First-principles data

Q: What does transition-state theory on r2SCAN+rVV10 give for one HCl molecule in hydrogenated amorphous carbon (a-C:H) with 36% H (modelled as C96H54) (remark: not checked against measurements; the glass is a bond-switching model; may hold only below about 10^4 Pa; for the intact gas, which may also react with the glass; uncertain by an order of magnitude or more; a real film may be far more permeable; in some cells a lower path may be missing)?
A: The decadic logarithm of the gas permeability coefficient in mol/(m s Pa), low-concentration limit, 25 °C, median of 5 model cells is -53.4.

Task: estimate the transition-state theory on r2SCAN+rVV10 result for one N2 molecule in OSG (SiCOH) with one methyl group per three Si atoms (modeled as Si30C10O55H30) (remark: not checked against measurements; the glass is a bond-switching model; uncertain by an order of magnitude or more; a real film may be far more permeable; in some cells what the saddle joins is unconfirmed, or the top is approximate, as no saddle converged, or the barrier is only a lower bound for its path).
Answer: decadic logarithm of the gas permeability coefficient in mol/(m s Pa), low-concentration limit, 25 °C, median of 5 model cells -22.3, decadic logarithm of the gas permeability coefficient in mol/(m s Pa), low-concentration limit, 200 °C, median of 5 model cells -19.5 and decadic logarithm of the gas permeability coefficient in mol/(m s Pa), low-concentration limit, 400 °C, median of 5 model cells -18.0

Q: What does transition-state theory on r2SCAN on r2SCAN+rVV10 geometries give for one He atom in bridged organosilica glass (SiCOH) with 25% CH2 and 75% O bridges (simulated as Si32C16O48H32) (remark: not checked against measurements; the glass is a bond-switching model; uncertain by an order of magnitude or more; a real film may be far more permeable)?
A: The decadic logarithm of the gas permeability coefficient in mol/(m s Pa), low-concentration limit, 25 °C, median of 5 model cells is -17.0, the decadic logarithm of the gas permeability coefficient in mol/(m s Pa), low-concentration limit, 200 °C, median of 5 model cells is -15.4 and the decadic logarithm of the gas permeability coefficient in mol/(m s Pa), low-concentration limit, 400 °C, median of 5 model cells is -14.5.

Q: What does transition-state theory on r2SCAN+rVV10 give for one Kr atom in densified a-SiO2 (at one cell's bottleneck, in a ring of 8 Si and 8 O atoms, centred 1.84 Å from the nearest atom of the undisturbed glass, closest contact Kr to O 2.57 Å) (remark: not checked against measurements; the glass is a bond-switching model; uncertain by an order of magnitude or more; a real film may be far more permeable)?
A: The decimal logarithm of the permeability P (mol m⁻¹ s⁻¹ Pa⁻¹) of that simulation cell in the dilute-gas limit at 25 °C is -51.2, the decimal logarithm of the permeability P (mol m⁻¹ s⁻¹ Pa⁻¹) of that simulation cell in the dilute-gas limit at 200 °C is -37.6, the decimal logarithm of the permeability P (mol m⁻¹ s⁻¹ Pa⁻¹) of that simulation cell in the dilute-gas limit at 400 °C is -30.7 and the decimal logarithm of the permeability P (mol m⁻¹ s⁻¹ Pa⁻¹) of that simulation cell in the dilute-gas limit at 900 °C is -23.7.

Task: estimate the transition-state theory on r2SCAN+rVV10 result for one Ar atom in amorphous SiBCN network in which 8% of the atoms are hydrogen (simulation cell Si28B24N54C8H10) (at one cell's bottleneck, in a ring of 5 Si, 4 B, 1 C and 8 N atoms, centred 1.71 Å from the nearest atom of the undisturbed glass, closest contact Ar to H 1.91 Å) (remark: not checked against measurements; the glass is a bond-switching model; uncertain by an order of magnitude or more; a real film may be far more permeable).
Answer: decimal logarithm of the permeability P (mol m⁻¹ s⁻¹ Pa⁻¹) of that simulation cell in the dilute-gas limit at 200 °C -21.4 and decimal logarithm of the permeability P (mol m⁻¹ s⁻¹ Pa⁻¹) of that simulation cell in the dilute-gas limit at 400 °C -19.1

Q: What does transition-state theory on rev-vdW-DF2 on r2SCAN+rVV10 geometries give for one Xe atom in hydrogenated amorphous SiCN with 39 atomic percent hydrogen (simulated as Si36N22C28H54) (remark: not checked against measurements; the glass is a bond-switching model; uncertain by an order of magnitude or more; a real film may be far more permeable)?
A: The decadic logarithm of the gas permeability coefficient in mol/(m s Pa), low-concentration limit, 25 °C, median of 5 model cells is -41.0, the decadic logarithm of the gas permeability coefficient in mol/(m s Pa), low-concentration limit, 200 °C, median of 5 model cells is -31.2 and the decadic logarithm of the gas permeability coefficient in mol/(m s Pa), low-concentration limit, 400 °C, median of 5 model cells is -26.2.

Task: estimate the transition-state theory on rev-vdW-DF2 on r2SCAN+rVV10 geometries result for one H2O molecule in a-Al2SiO5 (remark: not checked against measurements; a learned potential made the glass; for the intact gas, which may also react with the glass; uncertain by an order of magnitude or more; a real film may be far more permeable; in some cells a lower path may be missing, or one of the path's saddles is unconfirmed, so the barrier may be too low).
Answer: decadic logarithm of the gas permeability coefficient in mol/(m s Pa), low-concentration limit, 200 °C, median of 5 model cells -27.4, decadic logarithm of the gas permeability coefficient in mol/(m s Pa), low-concentration limit, 400 °C, median of 5 model cells -24.1 and decadic logarithm of the gas permeability coefficient in mol/(m s Pa), low-concentration limit, 900 °C, median of 5 model cells -20.7

Q: What does transition-state theory on r2SCAN on r2SCAN+rVV10 geometries give for one H2 molecule in hydrogenated amorphous silicon carbide (a-SiC:H, 42 at.% H, Si40C44H60 cell) (remark: not checked against measurements; the glass is a bond-switching model; uncertain by an order of magnitude or more; a real film may be far more permeable)?
A: The decadic logarithm of the gas permeability coefficient in mol/(m s Pa), low-concentration limit, 25 °C, median of 5 model cells is -29.0, the decadic logarithm of the gas permeability coefficient in mol/(m s Pa), low-concentration limit, 200 °C, median of 5 model cells is -23.1 and the decadic logarithm of the gas permeability coefficient in mol/(m s Pa), low-concentration limit, 400 °C, median of 5 model cells is -20.1.

Q: What does transition-state theory on r2SCAN+rVV10 give for one Ne atom in amorphous SiOCN network in which 11% of the atoms are hydrogen (simulation cell Si40O40N18C10H14) (at one cell's bottleneck, in a ring of 11 Si, 2 C, 2 N and 7 O atoms, centred 2.25 Å from the nearest atom of the undisturbed glass, closest contact Ne to H 2.30 Å) (remark: not checked against measurements; the glass is a bond-switching model; the top is approximate, as no saddle converged; uncertain by an order of magnitude or more; a real film may be far more permeable)?
A: The decimal logarithm of the permeability P (mol m⁻¹ s⁻¹ Pa⁻¹) of that simulation cell in the dilute-gas limit at 25 °C is -12.9, the decimal logarithm of the permeability P (mol m⁻¹ s⁻¹ Pa⁻¹) of that simulation cell in the dilute-gas limit at 200 °C is -13.1 and the decimal logarithm of the permeability P (mol m⁻¹ s⁻¹ Pa⁻¹) of that simulation cell in the dilute-gas limit at 400 °C is -13.2.

Task: estimate the transition-state theory on r2SCAN+rVV10 result for one HF molecule in a-Si4O5N2 (at one cell's bottleneck, centred 1.86 Å from the nearest atom of the undisturbed glass, closest contact H to O 1.43 Å) (remark: not checked against measurements; a learned potential made the glass; may hold only below about 10^3 Pa; for the intact gas, which may also react with the glass; the gas reacts beyond the saddle; uncertain by an order of magnitude or more; a real film may be far more permeable).
Answer: decimal logarithm of the permeability P (mol m⁻¹ s⁻¹ Pa⁻¹) of that simulation cell in the dilute-gas limit at 25 °C -19.6

Q: What does transition-state theory on r2SCAN+rVV10 give for one Ne atom in organosilicate glass (SiCOH) with one methyl group to each Si (modelled as Si22C22O33H66) (at one cell's bottleneck, centred 1.28 Å from the nearest atom of the undisturbed glass, closest contact Ne to H 2.22 Å) (remark: not checked against measurements; the glass is a bond-switching model; uncertain by an order of magnitude or more; a real film may be far more permeable)?
A: The decimal logarithm of the permeability P (mol m⁻¹ s⁻¹ Pa⁻¹) of that simulation cell in the dilute-gas limit at 25 °C is -17.4, the decimal logarithm of the permeability P (mol m⁻¹ s⁻¹ Pa⁻¹) of that simulation cell in the dilute-gas limit at 200 °C is -15.9 and the decimal logarithm of the permeability P (mol m⁻¹ s⁻¹ Pa⁻¹) of that simulation cell in the dilute-gas limit at 400 °C is -15.1.

Q: What does transition-state theory on r2SCAN+rVV10 give for one Cl2 molecule in porous organosilica glass (SiCOH) with Me/Si = 2/3 (simulation cell: Si27C18O45H54) (at one cell's bottleneck, centred 2.9 Å from the nearest atom of the undisturbed glass, closest contact Cl to H 3.04 Å) (remark: not checked against measurements; the glass is a bond-switching model; for the intact gas, which may also react with the glass; what the saddle joins is unconfirmed; one of the path's saddles is unconfirmed, so the barrier may be too low; the top is approximate, as no saddle converged; uncertain by an order of magnitude or more; a real film may be far more permeable)?
A: The decimal logarithm of the permeability P (mol m⁻¹ s⁻¹ Pa⁻¹) of that simulation cell in the dilute-gas limit at 200 °C is -11.5 and the decimal logarithm of the permeability P (mol m⁻¹ s⁻¹ Pa⁻¹) of that simulation cell in the dilute-gas limit at 400 °C is -12.1.

Task: estimate the transition-state theory on PBE0-D3(BJ) on r2SCAN+rVV10 geometries result for one CO molecule in silicon (amorphous, hydrogenated, 10 at.% H, cell formula H12Si108) (remark: not checked against measurements; a learned potential made the glass; for the intact gas, which may also react with the glass; may be too low, as a cell with no path isn't counted; uncertain by an order of magnitude or more; a real film may be far more permeable; in some cells the gas is partly an ion, which semilocal DFT favours).
Answer: decadic logarithm of the gas permeability coefficient in mol/(m s Pa), low-concentration limit, 25 °C, median of 2 model cells -46.1, decadic logarithm of the gas permeability coefficient in mol/(m s Pa), low-concentration limit, 200 °C, median of 2 model cells -34.9 and decadic logarithm of the gas permeability coefficient in mol/(m s Pa), low-concentration limit, 400 °C, median of 2 model cells -29.1

Q: What does transition-state theory on r2SCAN+rVV10 give for one N2 molecule in a-SiN:H with 20 at.% H (Si44N62H26 model) (at one cell's bottleneck, in a ring of 9 Si and 9 N atoms, centred 1.68 Å from the nearest atom of the undisturbed glass, closest contact N to H 2.06 Å) (remark: not checked against measurements; the glass is a bond-switching model; for the intact gas, which may also react with the glass; uncertain by an order of magnitude or more; a real film may be far more permeable)?
A: The decimal logarithm of the permeability P (mol m⁻¹ s⁻¹ Pa⁻¹) of that simulation cell in the dilute-gas limit at 25 °C is -36.2, the decimal logarithm of the permeability P (mol m⁻¹ s⁻¹ Pa⁻¹) of that simulation cell in the dilute-gas limit at 200 °C is -28.5 and the decimal logarithm of the permeability P (mol m⁻¹ s⁻¹ Pa⁻¹) of that simulation cell in the dilute-gas limit at 400 °C is -24.5.

Q: What does transition-state theory on r2SCAN+rVV10 give for one HF molecule in B/P co-doped amorphous silica (3 B and 2 P per 14 Si, Si28B6P4O75 supercell) (remark: not checked against measurements; the glass is a bond-switching model; may hold only below about 10^1 Pa; for the intact gas, which may also react with the glass; uncertain by an order of magnitude or more; a real film may be far more permeable)?
A: The decadic logarithm of the gas permeability coefficient in mol/(m s Pa), low-concentration limit, 25 °C, median of 5 model cells is -13.3.

Task: estimate the transition-state theory on r2SCAN+rVV10 result for one Kr atom in a-Si2N2O (remark: not checked against measurements; a learned potential made the glass; uncertain by an order of magnitude or more; a real film may be far more permeable).
Answer: decadic logarithm of the gas permeability coefficient in mol/(m s Pa), low-concentration limit, 25 °C, median of 5 model cells -124.3, decadic logarithm of the gas permeability coefficient in mol/(m s Pa), low-concentration limit, 200 °C, median of 5 model cells -83.8, decadic logarithm of the gas permeability coefficient in mol/(m s Pa), low-concentration limit, 400 °C, median of 5 model cells -63.3 and decadic logarithm of the gas permeability coefficient in mol/(m s Pa), low-concentration limit, 900 °C, median of 5 model cells -42.5

Q: What does transition-state theory on r2SCAN+rVV10 give for one CO2 molecule in amorphous SiO2 with one OH group to six Si (modelled as Si36O75H6) (at one cell's bottleneck, in a ring of 10 Si and 10 O atoms, centred 1.91 Å from the nearest atom of the undisturbed glass, closest contact O to H 2.18 Å) (remark: not checked against measurements; the glass is a bond-switching model; uncertain by an order of magnitude or more; a real film may be far more permeable)?
A: The decimal logarithm of the permeability P (mol m⁻¹ s⁻¹ Pa⁻¹) of that simulation cell in the dilute-gas limit at 200 °C is -26.1 and the decimal logarithm of the permeability P (mol m⁻¹ s⁻¹ Pa⁻¹) of that simulation cell in the dilute-gas limit at 400 °C is -23.0.

Task: estimate the transition-state theory on rev-vdW-DF2 on r2SCAN+rVV10 geometries result for one Kr atom in a-ZrO2 (remark: not checked against measurements; a learned potential made the glass; may be too low, as a cell with no path isn't counted; uncertain by an order of magnitude or more; a real film may be far more permeable; in some cells a lower path may be missing, or one of the path's saddles is unconfirmed, so the barrier may be too low).
Answer: decadic logarithm of the gas permeability coefficient in mol/(m s Pa), low-concentration limit, 25 °C, median of 4 model cells -119.5, decadic logarithm of the gas permeability coefficient in mol/(m s Pa), low-concentration limit, 200 °C, median of 4 model cells -80.7 and decadic logarithm of the gas permeability coefficient in mol/(m s Pa), low-concentration limit, 400 °C, median of 4 model cells -61.1

Q: What does transition-state theory on r2SCAN+rVV10 give for one H2 molecule in a-TiO2 (at one cell's bottleneck, in a ring of 4 Ti and 4 O atoms, centred 1.83 Å from the nearest atom of the undisturbed glass, closest contact H to O 1.91 Å) (remark: not checked against measurements; a learned potential made the glass; for the intact gas, which may also react with the glass; uncertain by an order of magnitude or more; a real film may be far more permeable)?
A: The decimal logarithm of the permeability P (mol m⁻¹ s⁻¹ Pa⁻¹) of that simulation cell in the dilute-gas limit at 25 °C is -40.3, the decimal logarithm of the permeability P (mol m⁻¹ s⁻¹ Pa⁻¹) of that simulation cell in the dilute-gas limit at 200 °C is -30.4 and the decimal logarithm of the permeability P (mol m⁻¹ s⁻¹ Pa⁻¹) of that simulation cell in the dilute-gas limit at 400 °C is -25.5.

Q: What does transition-state theory on r2SCAN+rVV10 give for one Cl2 molecule in phosphosilicate glass (PSG) with P:Si = 1:8 (Si32P4O74 model) (at one cell's bottleneck, centred 2.1 Å from the nearest atom of the undisturbed glass, closest contact Cl to O 2.73 Å) (remark: not checked against measurements; the glass is a bond-switching model; what the saddle joins is unconfirmed; the top is approximate, as no saddle converged; uncertain by an order of magnitude or more; a real film may be far more permeable)?
A: The decimal logarithm of the permeability P (mol m⁻¹ s⁻¹ Pa⁻¹) of that simulation cell in the dilute-gas limit at 25 °C is -35.7, the decimal logarithm of the permeability P (mol m⁻¹ s⁻¹ Pa⁻¹) of that simulation cell in the dilute-gas limit at 200 °C is -28.5, the decimal logarithm of the permeability P (mol m⁻¹ s⁻¹ Pa⁻¹) of that simulation cell in the dilute-gas limit at 400 °C is -24.7 and the decimal logarithm of the permeability P (mol m⁻¹ s⁻¹ Pa⁻¹) of that simulation cell in the dilute-gas limit at 900 °C is -20.8.

Q: What does transition-state theory on r2SCAN+rVV10 give for one Ne atom in hydrogen-free silicon oxycarbide glass with 9 atomic percent carbon (simulated as Si42C10O64) (remark: not checked against measurements; the glass is a bond-switching model; uncertain by an order of magnitude or more; a real film may be far more permeable; in some cells the top is approximate, as no saddle converged)?
A: The decadic logarithm of the gas permeability coefficient in mol/(m s Pa), low-concentration limit, 25 °C, median of 5 model cells is -16.5, the decadic logarithm of the gas permeability coefficient in mol/(m s Pa), low-concentration limit, 200 °C, median of 5 model cells is -15.4, the decadic logarithm of the gas permeability coefficient in mol/(m s Pa), low-concentration limit, 400 °C, median of 5 model cells is -14.9 and the decadic logarithm of the gas permeability coefficient in mol/(m s Pa), low-concentration limit, 900 °C, median of 5 model cells is -14.2.

Task: estimate the transition-state theory on r2SCAN+rVV10 result for one Ar atom in Si30B8O72 glass (a borosilicate with cation ratio B:Si = 4:15) (at one cell's bottleneck, in a ring of 8 Si and 8 O atoms, centred 2.04 Å from the nearest atom of the undisturbed glass, closest contact Ar to O 2.73 Å) (remark: not checked against measurements; the glass is a bond-switching model; may hold only below about 10^5 Pa; uncertain by an order of magnitude or more; a real film may be far more permeable).
Answer: decimal logarithm of the permeability P (mol m⁻¹ s⁻¹ Pa⁻¹) of that simulation cell in the dilute-gas limit at 25 °C -28.3

Q: What does transition-state theory on r2SCAN on r2SCAN+rVV10 geometries give for one H2O molecule in hydrogenated amorphous silicon carbonitride (SiCN:H) with 21% H (modelled as Si46N32C26H28) (remark: not checked against measurements; the glass is a bond-switching model; for the intact gas, which may also react with the glass; may be too low, as a cell with no path isn't counted; uncertain by an order of magnitude or more; a real film may be far more permeable; in some cells a lower path may be missing)?
A: The decadic logarithm of the gas permeability coefficient in mol/(m s Pa), low-concentration limit, 200 °C, median of 4 model cells is -28.7 and the decadic logarithm of the gas permeability coefficient in mol/(m s Pa), low-concentration limit, 400 °C, median of 4 model cells is -24.7.

Q: What does transition-state theory on r2SCAN+rVV10 give for one Ar atom in Si36F8O68 model of FSG (SiOF) containing 7 atom % F (at one cell's bottleneck, centred 2.44 Å from the nearest atom of the undisturbed glass, closest contact Ar to F 2.76 Å) (remark: not checked against measurements; the glass is a bond-switching model; may hold only below about 10^5 Pa; uncertain by an order of magnitude or more; a real film may be far more permeable)?
A: The decimal logarithm of the permeability P (mol m⁻¹ s⁻¹ Pa⁻¹) of that simulation cell in the dilute-gas limit at 25 °C is -18.7.